First-principles data

Q: What does GAM give for the (001) surface of Cs4CaF5 in I4/m (9.0 Å film) (remark: doubtful: it includes the strain energy of another functional's geometry)?
A: The specific surface energy is 0.20 J/m2.

Task: estimate the DFT (r2SCAN) result for the (101) surface plane of tetragonal MoIr intermetallic in P4/mmm, no. 123 (film 8.9 angstroms in thickness).
Answer: specific surface energy 2.67 J/m2

Task: estimate the MEAM (force field) result for the (100) surface plane of monoclinic FeNi4 intermetallic in C2/m, no. 12 (film 3.6 angstroms in thickness).
Answer: specific surface energy 2.03 J/m2

Q: What does DFT (PBEsol) give for the (11-20) surface plane of rhombohedral FrLuSe2 (francium lutetium selenide) in R-3m, no. 166 (film 10.3 angstroms in thickness)?
A: The specific surface energy is 0.50 J/m2.